Relaxed structures from a DFT study of these cases:
- a P vacancy with added H near the interface of Al2O3 on In-terminated InP(001)
- a P vacancy near the interface of Al2O3 on In-terminated InP(001)

They can include metastable forms and reference structures, such as a clean host or a free molecule. Learned potentials proposed many of the starting structures, and made any amorphous part.

A periodic cell (Al58H3In56O98P47), relaxed in HSE06:
262
Lattice="11.8136 0 0 0 11.8136 0 0.3338 0.4991 31.6408" pbc="T T T"
In 6.424 5.729 0.016
In 0.511 0.147 0.077
O 7.854 10.836 0.118
In 8.974 3.081 0.156
In 11.493 6.319 0.179
In 2.74 3.339 0.251
In 6.058 0.05 0.439
In 8.908 9.234 0.9
In 2.919 9.108 0.976
P 4.496 4.782 1.56
P 7.392 1.803 1.696
P 10.265 4.677 1.699
P 1.513 1.739 1.824
P 1.337 7.449 1.844
P 7.287 7.507 1.765
P 10.615 10.802 1.848
P 4.516 10.665 2.032
In 5.871 3.298 3.138
In 8.939 0.333 3.19
In 11.787 3.224 3.183
In 3.033 6.108 3.213
In 8.817 6.12 3.249
In 11.828 9.144 3.306
In 2.943 0.355 3.382
In 5.942 9.018 3.355
P 4.496 1.821 4.728
P 10.321 1.812 4.735
P 1.499 4.668 4.667
P 7.339 4.679 4.727
P 10.318 7.626 4.697
P 7.457 10.612 4.661
P 4.379 7.625 4.77
P 1.504 10.601 4.783
In 5.955 0.268 6.147
In 11.837 6.167 6.143
In 11.79 0.291 6.178
In 2.956 3.238 6.19
In 8.833 3.242 6.213
In 5.897 6.165 6.211
In 8.877 9.134 6.177
In 2.952 9.136 6.255
P 1.462 1.772 7.643
P 10.335 4.73 7.643
P 7.371 7.682 7.644
P 4.452 10.643 7.649
P 7.374 1.748 7.677
P 4.41 4.707 7.679
P 1.447 7.649 7.672
P 10.321 10.625 7.657
In 2.946 0.305 9.101
In 8.849 0.276 9.15
In 5.884 3.226 9.14
In 11.792 3.241 9.119
In 2.935 6.184 9.138
In 8.859 6.214 9.109
In 11.773 9.135 9.129
In 5.899 9.153 9.128
P 1.434 10.659 10.549
P 4.398 1.76 10.611
P 10.321 1.777 10.607
P 1.443 4.721 10.603
P 7.359 4.751 10.569
P 4.414 7.67 10.586
P 10.301 7.673 10.621
P 7.354 10.625 10.613
In 8.822 3.283 12.036
In 2.903 9.173 11.982
In 5.895 0.307 12.09
In 11.775 0.266 12.079
In 2.916 3.247 12.063
In 5.898 6.214 12.081
In 11.815 6.218 12.085
In 8.803 9.139 12.095
P 7.352 1.842 13.521
P 4.405 4.716 13.517
P 1.41 7.805 13.499
P 4.372 10.599 13.471
P 10.22 10.671 13.542
P 1.449 1.774 13.565
P 10.299 4.752 13.555
P 7.363 7.651 13.601
In 2.86 6.219 14.847
In 11.394 2.906 14.868
In 5.862 3.267 15.04
In 11.561 9.088 15.016
In 5.838 9.178 14.985
In 2.928 12.039 14.982
In 8.791 0.391 15.058
In 8.876 6.205 15.137
H 1.609 5.274 15.657
P 4.57 1.53 16.42
P 4.481 7.509 16.444
P 1.323 10.627 16.388
P 7.164 10.807 16.447
P 7.421 4.594 16.585
P 10.422 1.514 16.672
P 10.432 7.531 16.65
In 2.805 8.966 17.533
In 8.76 9.164 17.47
In 3.066 2.935 17.768
In 6.329 6.425 17.927
In 8.866 2.935 18.079
In 1.916 5.406 18.306
In 6.042 0.374 18.436
O 1.489 7.469 18.369
O 7.248 8.122 18.552
In 1.122 11.666 18.696
O 1.607 1.857 18.907
O 7.758 1.391 19.146
O 4.546 3.251 19.231
O 2.761 10.308 19.165
H 9.512 3.988 19.281
O 8.624 10.191 19.363
O 3.473 5.915 19.742
O 4.373 0.665 19.781
Al 0.82 8.108 19.836
O 5.649 10.209 19.844
Al 7.139 9.268 19.904
O 0.812 4.517 19.965
O 6.125 5.814 19.971
O 11.238 9.141 19.954
Al 4.731 4.74 20.069
Al 1.162 2.811 20.316
Al 10.084 10.606 20.333
Al 4.028 10.818 20.312
O 11.643 11.588 20.286
Al 4.422 2.175 20.808
O 11.787 6.971 20.902
Al 7.971 1.384 20.954
O 11.426 2.4 21.033
O 2.249 8.263 20.96
O 6.27 2.136 21.186
Al 3.134 6.787 21.212
O 9.546 0.43 21.312
O 2.651 2.873 21.291
Al 0.47 5.416 21.423
O 7.174 8.214 21.383
Al 6.246 6.687 21.546
Al 10.852 8.359 21.642
O 8.54 3.024 21.722
O 4.797 3.983 21.659
O 9.524 9.609 21.709
Al 11.379 0.736 21.845
O 3.165 10.605 21.935
Al 10.264 3.204 22.141
O 2.151 5.608 22.145
Al 6.74 3.628 22.177
O 4.588 6.896 22.151
O 7.326 11.921 22.157
O 4.296 1.073 22.385
O 10.9 4.854 22.388
Al 2.123 9.229 22.5
O 1.248 0.875 22.584
Al 3.085 4.037 22.633
O 6.942 5.412 22.572
O 9.772 7.381 22.685
Al 8.39 8.587 22.735
O 0.32 9.089 22.674
Al 5.975 1.025 22.846
Al 8.951 11.481 23.017
Al 2.848 12.056 23.041
O 10.83 11.468 23.266
O 10.977 2.292 23.477
O 6.499 2.642 23.617
Al 10.215 5.986 23.642
O 2.838 8.07 23.693
O 1.596 3.714 23.777
O 4.132 4.736 23.911
O 8.491 9.979 23.915
Al 1.034 2.019 23.98
Al 3.786 6.542 24.005
Al 11.793 10.245 24.004
O 7.539 7.706 24.062
O 8.817 1.094 24.166
O 1.817 10.347 24.186
Al 7.212 6.004 24.27
O 8.906 5.189 24.471
O 6.153 0.402 24.616
O 2.78 1.218 24.565
O 11.681 6.343 24.585
Al 7.325 1.705 24.831
Al 1.151 5.095 24.877
O 5.268 6.833 24.897
Al 10.268 1.636 25.118
Al 2.389 8.948 25.174
Al 8.134 8.956 25.335
O 12.053 1.427 25.438
Al 5.02 4.559 25.42
O 6.758 4.764 25.445
O 2.575 5.966 25.385
O 10.989 9.573 25.416
O 6.336 9.57 25.634
O 9.416 7.603 25.772
Al 8.49 4.129 25.927
Al 11.335 7.77 25.866
O 10.186 3.327 25.994
Al 3.671 1.405 26.088
Al 5.387 8.162 26.076
Al 6.067 11.246 26.1
O 4.585 2.974 26.16
O 7.806 2.498 26.264
O 1.232 8.318 26.323
O 3.703 8.761 26.305
O 9.712 0.478 26.52
O 1.021 4.293 26.462
O 4.558 11.836 26.773
O 8.579 9.737 26.92
Al 10.255 10.531 26.894
Al 0.734 0.989 27.027
O 4.472 5.333 27.026
Al 2.596 5.103 27.157
O 11.084 6.56 27.205
O 12.047 11.187 27.249
O 2.373 1.453 27.331
Al 11.396 3.605 27.256
Al 9.317 6.661 27.255
O 6.564 7.46 27.258
O 6.919 12.104 27.441
O 8.641 5.063 27.458
Al 8.409 1.305 27.62
Al 2.578 8.115 27.703
Al 4.786 3.66 27.913
O 11.523 2.015 28.066
O 1.913 6.458 28.1
Al 5.542 6.339 28.267
Al 7.662 8.873 28.275
O 3.048 3.815 28.386
O 10.808 9.443 28.431
O 4.152 7.587 28.482
O 6.145 4.64 28.641
Al 12.079 6.16 28.567
Al 5.367 12.202 28.553
O 4.863 2.1 28.658
O 8.839 7.488 28.68
O 6.103 9.691 28.655
O 8.554 2.703 28.775
O 11.67 4.455 28.826
O 1.991 9.548 28.824
Al 0.398 10.39 28.783
Al 7.869 4.276 28.923
Al 3.046 1.945 28.963
O 9.193 12.156 29.072
Al 10.644 1.251 29.436
O 3.674 11.967 29.35
Al 5.152 8.565 29.559
Al 10.013 8.419 29.689
O 11.477 7.134 29.822
O 8.485 9.565 29.774
O 6.06 7.087 29.941
O 11.78 11.737 29.904
Al 3.009 10.516 29.953
Al 8.016 11.223 30
O 6.424 12.052 30.035
O 1.716 2.171 30.156
Al 0.553 3.516 30.19
O 8.09 4.854 30.633
O 10.887 2.521 30.735
O 4.14 9.373 30.699
H 4.248 3.041 30.879
O 1.266 4.759 31.212
O 10.361 8.452 31.442
O 2.09 10.845 31.407

A periodic cell (Al58H2In56O98P48), relaxed in r2SCAN:
262
Lattice="11.8136 0 0 0 11.8136 0 0.3338 0.4991 31.6408" pbc="T T T"
In 6.407 5.75 -0.002
In 0.498 0.141 0.094
In 8.939 3.067 0.147
O 7.871 10.853 0.138
In 2.736 3.311 0.237
In 11.479 6.292 0.167
In 6.032 0.02 0.464
In 8.882 9.213 0.929
In 2.901 9.054 0.969
P 4.507 4.728 1.547
P 7.401 1.752 1.706
P 10.272 4.619 1.695
P 1.543 1.689 1.829
P 1.346 7.367 1.834
P 7.288 7.455 1.781
P 10.638 10.736 1.859
P 4.524 10.574 2.042
In 5.87 3.225 3.146
In 8.943 0.246 3.202
In 11.783 3.135 3.195
In 3.031 6.008 3.227
In 8.816 6.03 3.257
In 11.833 9.042 3.314
In 2.947 0.258 3.396
In 5.937 8.922 3.393
P 4.538 1.687 4.736
P 1.534 4.522 4.689
P 7.372 4.553 4.741
P 10.353 7.488 4.711
P 7.502 10.476 4.684
P 10.359 1.677 4.756
P 4.408 7.481 4.798
P 1.541 10.46 4.79
In 5.983 0.108 6.172
In 11.816 0.119 6.203
In 2.989 3.064 6.223
In 8.855 3.086 6.235
In 5.923 6.004 6.249
In 11.853 5.998 6.17
In 8.907 8.966 6.215
In 2.972 8.977 6.285
P 1.524 1.549 7.674
P 7.431 1.554 7.701
P 4.475 4.5 7.714
P 10.38 4.527 7.68
P 1.506 7.437 7.689
P 7.434 7.474 7.691
P 4.51 10.442 7.68
P 10.396 10.405 7.699
In 11.846 3.01 9.146
In 5.949 3.009 9.193
In 2.976 5.952 9.17
In 8.893 5.97 9.183
In 5.933 8.917 9.171
In 11.833 8.873 9.184
In 2.992 11.873 9.161
In 8.908 11.871 9.167
P 4.439 1.548 10.65
P 10.415 1.505 10.633
P 1.51 4.464 10.634
P 4.495 7.37 10.636
P 1.562 10.313 10.614
P 7.427 10.379 10.619
P 7.439 4.471 10.677
P 10.416 7.351 10.687
In 2.962 3.016 12.147
In 8.98 3.007 12.128
In 2.974 8.773 12.113
In 8.867 8.834 12.062
In 11.891 11.778 12.07
In 5.943 11.868 12.069
In 11.878 5.84 12.221
In 5.909 5.887 12.193
P 7.4 1.578 13.506
P 4.514 10.273 13.464
P 10.375 10.287 13.474
P 1.53 1.459 13.561
P 7.485 7.315 13.589
P 4.368 4.455 13.744
P 1.561 7.303 13.684
P 10.486 4.308 13.758
In 8.888 11.83 14.836
In 3.027 11.723 14.907
In 11.675 8.684 15.014
In 6.003 8.862 14.965
In 5.975 3.009 15.103
In 8.995 5.886 15.143
In 11.731 2.523 15.242
In 2.913 5.857 15.388
P 1.329 10.38 16.216
P 4.949 0.965 16.324
P 7.638 10.23 16.323
P 7.439 4.46 16.64
P 4.621 7.461 16.576
P 10.135 1.091 16.703
P 10.628 7.068 16.674
In 2.892 8.974 17.525
P 0.483 2.23 17.731
In 9.277 8.871 17.786
In 8.955 2.859 18.042
In 6.508 6.423 17.954
In 3.661 1.985 18.051
In 1.71 5.535 18.052
In 6.787 11.712 18.178
O 1.459 7.639 18.36
In 0.779 11.558 18.444
O 1.904 2.957 18.609
O 7.481 8.07 18.718
O 2.649 10.385 19.086
O 7.763 1.418 19.178
O 4.658 3.321 19.224
O 11.086 9.484 19.216
H 9.605 3.903 19.251
O 8.431 10.414 19.402
O 3.319 5.921 19.625
Al 0.654 8.407 19.663
O 5.594 10.367 19.72
O 3.911 0.889 19.852
O 0.636 4.862 19.858
Al 7.067 9.323 19.908
Al 4.644 4.84 19.992
O 6.04 5.922 19.979
Al 1.117 3.194 20.221
Al 3.895 10.975 20.203
Al 10.014 10.762 20.267
O 11.655 11.599 20.369
O 11.569 7.317 20.791
Al 4.356 2.328 20.887
O 2.093 8.389 20.898
Al 7.913 1.489 20.962
O 11.463 2.551 20.987
Al 2.994 6.887 21.052
O 6.212 2.229 21.216
O 9.518 0.541 21.314
O 2.549 3.072 21.257
Al 0.306 5.726 21.321
O 7.045 8.346 21.43
Al 6.122 6.791 21.542
O 9.567 9.572 21.54
O 4.715 4.112 21.627
O 8.499 3.143 21.707
Al 11.394 0.86 21.815
Al 10.82 8.43 21.916
O 3.147 10.706 21.895
Al 10.247 3.341 22.081
O 1.986 5.785 22.072
O 4.433 6.999 22.054
Al 6.686 3.757 22.167
O 7.294 12.039 22.186
O 10.815 5.037 22.322
O 4.244 1.206 22.422
Al 2.122 9.334 22.445
O 1.226 0.983 22.6
Al 2.976 4.219 22.593
O 6.851 5.547 22.584
Al 8.316 8.69 22.711
O 0.316 9.256 22.713
O 9.709 7.486 22.835
Al 5.929 1.148 22.858
Al 8.919 11.67 23.047
Al 2.81 12.135 23.056
O 10.789 11.608 23.276
O 10.948 2.44 23.442
O 6.439 2.788 23.63
Al 10.158 6.047 23.706
O 2.799 8.216 23.683
O 1.557 3.849 23.772
O 8.508 10.093 23.84
O 4.066 4.866 23.874
Al 1.026 2.145 23.971
Al 3.733 6.678 23.978
Al 11.807 10.446 24.046
O 7.513 7.834 24.077
O 8.767 1.264 24.177
O 1.831 10.525 24.201
Al 7.101 6.145 24.29
O 8.825 5.277 24.484
O 6.117 0.525 24.622
O 2.745 1.327 24.575
O 11.653 6.442 24.577
O 5.254 6.981 24.811
Al 7.261 1.85 24.851
Al 1.125 5.209 24.884
Al 10.247 1.768 25.099
Al 2.384 9.099 25.17
Al 8.145 9.072 25.309
O 12.027 1.533 25.419
Al 4.965 4.579 25.367
O 6.687 4.867 25.448
O 2.542 6.099 25.371
O 10.974 9.695 25.402
O 6.345 9.684 25.6
O 9.421 7.705 25.762
Al 8.431 4.229 25.93
Al 11.327 7.885 25.868
O 10.154 3.435 25.987
Al 5.391 8.274 26.036
Al 3.647 1.456 26.09
O 4.57 3.014 26.131
Al 6.05 11.342 26.091
O 7.752 2.609 26.298
O 1.224 8.437 26.308
O 3.705 8.863 26.285
O 9.692 0.58 26.496
O 1.01 4.376 26.46
O 4.529 11.882 26.772
O 8.574 9.838 26.903
Al 10.241 10.636 26.896
Al 0.724 1.078 27.009
O 4.453 5.391 26.969
Al 2.592 5.177 27.154
O 11.083 6.633 27.184
Al 9.313 6.737 27.235
O 6.565 7.528 27.198
O 12.035 11.273 27.233
O 2.362 1.52 27.343
Al 11.372 3.689 27.255
O 6.906 12.183 27.434
O 8.622 5.146 27.458
Al 8.395 1.382 27.621
Al 2.584 8.19 27.679
Al 4.785 3.716 27.886
O 11.506 2.09 28.052
O 1.908 6.538 28.08
Al 5.547 6.399 28.212
Al 7.666 8.952 28.258
O 3.052 3.886 28.379
O 4.16 7.64 28.442
O 10.808 9.502 28.41
O 4.865 2.151 28.627
O 6.138 4.701 28.603
Al 12.077 6.23 28.551
O 6.09 9.748 28.618
Al 5.367 12.249 28.565
O 8.835 7.561 28.657
O 8.555 2.767 28.784
O 11.655 4.528 28.83
O 2.007 9.614 28.798
Al 0.409 10.443 28.756
Al 7.86 4.339 28.919
Al 3.05 2.005 28.977
O 9.202 12.207 29.053
Al 10.658 1.296 29.428
O 3.678 12.026 29.376
Al 5.159 8.609 29.536
Al 10.014 8.471 29.684
O 11.497 7.214 29.805
O 8.488 9.627 29.759
O 6.08 7.134 29.9
O 11.792 11.779 29.888
Al 3.015 10.56 29.961
Al 8.043 11.284 30.021
O 6.438 12.091 30.037
O 1.706 2.226 30.149
Al 0.536 3.563 30.188
O 8.085 4.891 30.626
O 10.886 2.55 30.728
O 4.15 9.406 30.682
H 4.23 2.994 30.849
O 1.264 4.794 31.213
O 10.313 8.427 31.445
O 2.078 10.831 31.413
